First-principles data

α-Al2O3 (R-3c), interstitial O next to interstitial O, charge +1, spin 1/2, about C1 symmetry, nucleus: O with 1 O at 1.33 Å and 1 Al at 1.77 Å, part of the defect and with the most spin; r²SCAN on HSE06 geometries; ¹⁷O C$_Q$ 14.2 MHz; spin-up minus spin-down electron count in the atom's Voronoi cell 0.497 electrons
ZnO (hexagonal, P63mc) with 2.78% Y occupancy on the Zn site (1.2×10²¹ cm⁻³), non-SOC calculation, ordered array of neutral impurities, host at its undoped r2SCAN lattice constants; HSE06 on r²SCAN geometries (remark: this method missed its lab check); rigid-band optical mass m*$_{opt}$ along c of the undoped crystal at matched electron density 0.435 m0; optical effective mass perpendicular to the c axis (undoped host, rigid bands, same electron concentration) 0.453 m0
NH$_2$/NH-terminated β-Si$_3$N$_4$(0001) (6.0 NH$_2$ nm⁻², 6.0 NH nm⁻²), reaction N-H* + Zr(NEtMe)4 → N-Zr(NEtMe)3* + HNEtMe (first ligand exchange), surface cell area 1.50 nm²; HSE06-D3(BJ)//r²SCAN+rVV10 (remark: r2SCAN+rVV10 missed its lab check on barriers); transition-state energy relative to the adsorbed state 0.77 eV; relative energy of the transition state (zero = separated reactants) -0.21 eV; reverse barrier height with respect to the products in their adsorbed state 0.37 eV
product complex (PC) for the abstraction RuF₅(g) + H(g) → RuF₄(g) + HF(g), quintet; PW6B95-D3(BJ)//ωB97X-D3(BJ) (remark: not checked against measurements); ΔH(298 K) relative to separated reactants -346.8 kJ mol⁻¹